Simulation summary

According to r2SCAN+rVV10, centrosymmetric orthorhombic (Pbcn) Hf0.5Zr0.5O2 with Zn dopants on 6.25% and W dopants on 6.25% of the metal sites (σ = 0, single SQS configuration, Hf14Zr14Zn2W2O64) has an effective coordination number of W of 5.6, a mean bond length of W of 1.908 Å, an effective coordination number of O of 2.8 and a mean bond length of O of 2.063 Å.
According to r2SCAN+rVV10, non-polar orthorhombic (Pbcn) Hf0.5Zr0.5O2 with Ba on 3.12% of the cation sites and W on 3.12% of the cation sites (stress-free, one quasi-random Hf15Zr15BaWO64 cell) has an effective coordination number of W of 5.5, a mean bond length of W of 1.907 Å, an effective coordination number of O of 2.8 and a mean bond length of O of 2.082 Å.
At the r2SCAN+rVV10 level, Hf0.5Zr0.5O2, tetragonal, S.G. P42/nmc, cation sites 12.5% Sc and 6.25% W (σ = 0, single SQS configuration, Hf13Zr13Sc4W2O64) (remark: the tetragonal cell is distorted, and is tetragonal only on average) shows an effective coordination number of W of 5.2, a mean bond length of W of 1.880 Å, an effective coordination number of O of 3.1 and a mean bond length of O of 2.102 Å.